Computed values

Crystal  Case  Method  Remark  Reaction energy of the ligand's uptake [eV]
alpha-AlF₃(112̄0)  reaction Al* + F* + Ga(NMe2)3(g) → Al(NMe2)* + GaF(NMe2)2(g) at a top Al atom (originally bonded to 5 F), 1.39 nm² cell  HSE06-D3(BJ)//r²SCAN+rVV10  not checked against measurements  -0.05
fluorinated β-Ga₂O₃ (010) surface with an F coverage of 11.6 nm⁻²  reaction Ga(OCH3)2* + F* + Si(CH3)3(OCH3)(g) → Ga(OCH3)3* + SiF(CH3)3(g) at a top Ga atom (originally bonded to 3 F and 2 O), 1.37 nm² cell  rev-vdW-DF2//r²SCAN+rVV10  not checked against measurements; a state may be metastable; the surface is metastable, as it has a lower form  -0.40
HfF₄ in amorphous form  reaction Hf(NH3)* + NH3(g) → Hf(NH3)2* at a top Hf atom (originally bonded to 6 F), 1.39 nm² cell  ωB97M-V//r²SCAN+rVV10  not checked against measurements; one site of one small amorphous model  -1.12
ZnO(101̄0) (wurtzite, P6_3mc, bare surface)  reaction Zn* + H(Me2amd)(g) → Zn(Me2amd)* + H* (on O) (Me2amd = N,N'-dimethylacetamidinate) at a top Zn atom (originally bonded to 3 O), 1.34 nm² cell  r²SCAN+rVV10  not checked against measurements  -2.41
pristine monoclinic HfO₂(1̄11)  reaction Hf(OiPr)* + iPrOH(g) → Hf(OiPr)2* + H* (on O) at a top Hf atom (originally bonded to 6 O), 1.31 nm² cell  rev-vdW-DF2//r²SCAN+rVV10  not checked against measurements  -1.48
fluorinated α-Al2O3(0001), with 10.2 F per nm²  reaction AlBr2* + F* + SiBr4(g) → AlBr3* + SiFBr3(g) at a top Al atom (originally bonded to 3 F and 3 O), in a rebuilt form of the surface, 1.37 nm² cell  RPBE//r²SCAN+rVV10  not checked against measurements; a state may be metastable; the starting site has a lower form; the surface has many rebuilt forms, and lower ones may exist  0.09
amorphous SiO₂ (4.1 F nm⁻²)  reaction Si* + F* + HBr(g) → SiBr* + HF(g) at a top Si atom (originally bonded to 3 O and 1 F), 1.45 nm² cell  ωB97M-V//r²SCAN+rVV10  not checked against measurements; one patch of a glass that a learned potential made  0.62
amorphous ZrF4  reaction ZrCl* + F* + SiCl4(g) → ZrCl2* + SiFCl3(g) at a top Zr atom (originally bonded to 6 F), 1.39 nm² cell  HSE06-D3(BJ)//r²SCAN+rVV10  not checked against measurements; a state may be metastable; one site of one small amorphous model  0.00
sixfold-coordinated site on GaF₃(011̄2)  reaction Ga* + F* + CH4(g) → Ga(CH3)* + HF(g) at a top Ga atom (originally bonded to 6 F), 2.01 nm² cell  RPBE//r²SCAN+rVV10  not checked against measurements; a state may be metastable  0.80
fluorinated (1̄11) surface of monoclinic ZrO₂ with 18.0 F atoms per nm²  reaction Zr* + F* + Hhfac(g) → Zr(hfac)* + HF(g) at a top Zr atom (originally bonded to already come out onto the surface, 6.4 Å from its site, and has 6 F), in a rebuilt form of the surface, 1.33 nm² cell  HSE06-D3(BJ)//r²SCAN+rVV10  not checked against measurements; the surface has many rebuilt forms, and lower ones may exist; the surface is metastable, as it has a lower form  -0.35
CuCl₂(001) slab  reaction Cu* + Cl* + HI(g) → CuI* + HCl(g) at a top Cu atom (originally bonded to 4 Cl), 1.67 nm² cell  HSE06-D3(BJ)//r²SCAN+rVV10  not checked against measurements; a lower magnetic state may exist; its electronic state is in doubt  -0.30
AlN(0001), with three F for every four top Al atoms  reaction AlCl* + F* + SiCl4(g) → AlCl2* + SiFCl3(g) at a top Al atom (originally bonded to 3 N and 3 F), 1.33 nm² cell  r²SCAN+rVV10  not checked against measurements; the polar slab has an unscreened field  -0.60
(110)-oriented rutile SnO₂ with a bare surface  reaction Sn(CH3COO)3* + CH3COOH(g) → Sn(CH3COO)4* + H* (on O) at a top Sn atom (originally bonded to 5 O), 1.29 nm² cell  rev-vdW-DF2//r²SCAN+rVV10  not checked against measurements; a state may be metastable; crowded by its periodic images; sensitive to the slab's thickness  -0.27
fluorinated (1̄11) surface of monoclinic HfO₂ with 18.3 F atoms per nm²  reaction Hf(PMe3)* + PMe3(g) → Hf(PMe3)2* at a top Hf atom (originally bonded to already come out onto the surface, 6.3 Å from its site, and has 6 F), in a rebuilt form of the surface, 1.31 nm² cell  HSE06-D3(BJ)//r²SCAN+rVV10  not checked against measurements; a state may be metastable; the surface has many rebuilt forms, and lower ones may exist; the surface is metastable, as it has a lower form  -1.49
fluorinated (111) surface of cubic bixbyite In₂O₃, 3.4 F atoms/nm²  reaction In(HCOO)* + F* + HCOOH(g) → In(HCOO)2* + HF(g) at a top In atom (originally bonded to 3 O and 3 F), 1.78 nm² cell  rev-vdW-DF2//r²SCAN+rVV10  not checked against measurements; a state may be metastable  0.11